clean (101) facet of anatase TiO2, reaction SiH3* → SiH2* + H* (further dissociation; following SiH3(NiPr2) → SiH3* + NiPr2*; the grafted Si is bonded to one O of the surface), 1.16 nm² slab cell
functional: r2SCAN+rVV10
H-Ti distance at the transition state (a bond that the reaction forms): 1.76 Å
Si-O distance at the transition state (a bond that the reaction forms): 1.70 Å
Si-H distance at the transition state (a bond that the reaction breaks): 2.19 Å
lower bound on the transition state's imaginary frequency: 105 cm-1